Simulation summary

Calculations on SnSi<sub>2</sub> (space group P3m1, no. 156) ((0001) plane strained biaxially by -3.6%) with CHGNet 0.3.0 (machine-learned potential) (remark: doubtful: it relaxed to a cell whose proportions differ from the given one's by over 8%) yield an energy relative to the unstrained cell of 13.91 meV/atom and a mean in-plane stress, positive in tension of -2.536 GPa.
With EAM (force field), we obtain for Pd<sub>3</sub>Co<sub>5</sub>Fe<sub>8</sub> (space group Cmm2, no. 35) ((001) plane strained biaxially by +1.5%) (remark: doubtful: it relaxed to a cell whose proportions differ from the given one's by over 8%) an energy relative to the unstrained cell of 5.097 meV/atom and a mean in-plane stress, positive in tension of 4.354 GPa.
Calculations on a sheet of WTe2 (-1.6% uniaxial strain in its plane, at right angles to a shortest lattice vector) with Stillinger-Weber (force field) yield an energy relative to the unstrained cell of 2.498 meV/atom and a uniaxial stress, positive in tension of -1.362 N/m.
With PBE+D3(BJ), we obtain for ZnCu<sub>7</sub> (space group P2/m, no. 10) ((001) plane strained biaxially by +0.8%) (remark: doubtful: it includes the strain energy of another functional's geometry) an energy relative to the unstrained cell of 6.720 meV/atom.